DFT results

With r²SCAN+rVV10 with HSE06 band edges, we obtain for a tetragonal CdZnTe2 (100) [zincblende (110)]/rhombohedral InSe (0001) heterostructure a hole barrier from CdZnTe2 into InSe of 0.35 eV and an electron barrier from InSe into CdZnTe2 of 0.75 eV.

With a dielectric-dependent hybrid with spin–orbit coupling, we obtain for Sr0.5Pb0.5TiO3/NaTaO3 on KTaO3(001) a hole barrier from Sr0.5Pb0.5TiO3 into NaTaO3 of 1.076 eV, a computed bandgap of Sr0.5Pb0.5TiO3 of 2.618 eV and a computed bandgap of NaTaO3 of 4.064 eV.